Calculated properties

formula, space group, functional, calculated band gap [eV]
CaPtNiGa2, I-4m2, PBEsol+DMFT, 0.0